Calculated properties

O vacancy near the interface of SiO2 on Si-strained Si0.5Ge0.5(001), a-SiO2 side, 0.4 Å from interface 1, site with 2 Si nearest neighbors; TASK (remark: one site in one model; one charge is only metastable; the same calculation in HSE06 missed its lab check); E(+2/+1) − EV, with EV of Si0.5Ge0.5: -0.28 eV; E(+2/0) − EV, with EV of Si0.5Ge0.5: -1.93 eV; E(+1/0) − EV, with EV of Si0.5Ge0.5: -3.58 eV